Simulation summary

Na₂SbBr₅ (C2, #5), (001) face / r2SCAN+rVV10 / IP 6.38 eV
Li₄Ag₂PoTe₂ (P3̄m1, #164) / r2SCAN+D4 / magnetic moment 0.00 μB per atom
YZr2N3 (P4/nmm), spin-orbit: if heavy / r2SCAN with the coupling to phonons / Sommerfeld coefficient γ (r2SCAN, SOC-corrected where applicable) 7.00 mJ/(mol K²)
MnPtO4 (P21/c), double counting: following, bands: pbesol, kelvin: 600, wavelength: 633 / PBEsol+DMFT at 600 K with no U on the anions / paramagnetic-phase gap from DMFT optics 1.1 eV / DMFT reflectance at 633 nm 31 % / α(633 nm) from DMFT 12.4 per μm / threshold energy hν for an absorption coefficient of 5 per μm (insulator, DMFT) 1.5 eV / solar absorptance αs of the 200 nm insulating film (DMFT) 62 %
Ti₂Ge₃Si (Pmma, #51) / r²SCAN / middle principal plasma frequency normalised by the highest 0.95 / flat-surface solar absorptance 46 % / T_vis (daylight, 10 nm thick film) 17 % / plasmonic FOM (−Re ε/Im ε) at 555 nm 0.00 / R at 555 nm 52 % / polarization contrast in reflectance at 555 nm 12 points
BaTe₃ (P4̄2₁m, #113), temperature: 600, bands: hse06, carriers: holes, doping: 19 / r2SCAN's bands fitted to HSE06's (with spin-orbit coupling) / bandgap of the input band structure (HSE06 with SOC) 1.38 eV
AgMn₄O₈ (P2/m, #10) / r²SCAN / K0 138 GPa
PtSbSe (P2₁3, #198) / r2SCAN+rVV10 / V/N 21.4 A^3/atom